Computed values

formula  system  method  remark  result
an O vacancy near the interface of nitrided SiO2 on the polar faces of 4H-SiC  0.4 Å into the amorphous SiO2 from interface 1, the Si face, (0001), of 4H-SiC against nitrided SiO2, total charge 0, reaction: Si-Si + HCl → Si-Cl + H-Si  r2SCAN  one path at one site in one model; may include a change elsewhere in the stack; not checked against measurements  forward barrier 0.73 eV; reverse barrier 1.79 eV; reaction energy (final less initial state) -1.06 eV
an As dangling bond (backed by two Ga and one As) near the interface of Al2O3 on As-terminated GaAs(001)  1.6 Å into the GaAs from interface 2, the lower As-terminated (001) face of GaAs against Al2O3, total charge 0, reaction: As• + NH3 → As-NH2 + H  RPBE  one path at one site in one model; the released atom ends up bonded, not free; an end point may not be fully relaxed; the bonds that change differ from those named; more than one step, with one saddle converged; the path dips below its start; the reactants have a lower arrangement; not checked against measurements  forward barrier 0.21 eV
ordinary bond between two Si atoms near the SiO2/Si(001) boundary in model 3  1.6 Å into the Si from interface 1, total charge 0, reaction: Si-Si + HCl → Si-Cl + H-Si  r2SCAN  one path at one site in one model; more than one step, with one saddle converged; not checked against measurements  forward barrier 1.39 eV; reverse barrier 0.91 eV
O vacancy near the interfaces of HfO2 over SiO2 on Si(110)  0.1 Å into the amorphous HfO2 from interface 2, the first interface of SiO2 with HfO2, total charge +1, reaction: H in the O vacancy → the vacancy + H on a nearby anion  HISS  one path at one site in one model; an end point may not be fully relaxed; not checked against measurements  forward barrier 3.83 eV; reverse barrier 1.28 eV; reaction energy (final less initial state) 2.55 eV